DFT results

Within HSE06 on r2SCAN geometries, an O atom (bonded to 2 Ga and 2 Zn; 3.30 Å from the defect) at interstitial H (charge +1; as a hydroxyl; nearest metals Ga at 2.4 Å, Ga at 2.5 Å, Zn at 2.5 Å, Ga at 2.6 Å and Ga at 3.4 Å) in amorphous oxide of Ga and Zn in the atomic ratio 2:1 (remark: such values missed their lab check; a learned potential made the glass; includes a lasting rearrangement of the glass) is found to have a C_Q (e²qQ/h) of ¹⁷O of 3.30 MHz.

Within r2SCAN meta-GGA, an O atom (bonded to 2 Ga and 1 Zn; 3.08 Å from the defect) at an O vacancy with one H 2.5 Å away (charge -1; as H on metal; the missing O was bonded to 2 In and 2 Zn; the metals nearest to the vacant site are In at 1.7 Å, Zn at 1.8 Å, In at 2.1 Å, Zn at 2.3 Å and Ga at 3.4 Å) in amorphous InGaZnO4 with a low mass density of 5.24 g cm⁻³ (remark: such values missed their lab check; a learned potential made the glass; it may ionize in a larger cell; metals trap two of the electrons, and in HSE06 such forms are almost never as stable as charge +1) is found to have a C_Q (e²qQ/h) of ¹⁷O of 5.23 MHz and a quadrupolar asymmetry of 0.83.